DFT results

| Formula | Space group | System | Functional | Result |
|---|---|---|---|---|
| tetragonal Sr2ZrTiO6 | No. 123 | SL with (m, n) = (1, 1) | DFT (PBEsol) | mass per unit volume 5.245 g/cm³; mean nearest-neighbour (NN) spacing 2.131 Å; a-axis length 4.031 Å; c lattice constant 7.994 Å; mean interatomic distance between titanium and its 6 nearest neighbouring atoms 1.979 Å; mean interatomic distance between zirconium and its 6 nearest neighbouring atoms 2.041 Å |
| hexagonal MoVSe4 | No. 187 | - | rev-vdW-DF2 | mass per unit volume 6.319 g/cm³; mean nearest-neighbour (NN) spacing 2.516 Å; a-axis length 3.311 Å; c lattice constant 12.81 Å; mean interatomic distance between selenium and its 3 nearest neighbouring atoms 2.516 Å |
| NiPdGeSi | Pm | 1 + 1 superlattice | DFT (PBE) | mass per unit volume 7.640 g/cm³; mean nearest-neighbour (NN) spacing 2.381 Å; a-axis length 5.549 Å; b 3.457 Å; c lattice constant 6.024 Å; cell angle beta (conventional cell) 90.41 degrees |
| tetragonal Al2SbAs | No. 115 | SL with (m, n) = (1, 1) | DFT (PBEsol) | mass per unit volume 4.001 g/cm³; mean nearest-neighbour (NN) spacing 2.534 Å; a-axis length 4.190 Å; c lattice constant 5.926 Å; mean interatomic distance between antimony and its 4 nearest neighbouring atoms 2.633 Å; mean interatomic distance between arsenic and its 4 nearest neighbouring atoms 2.501 Å |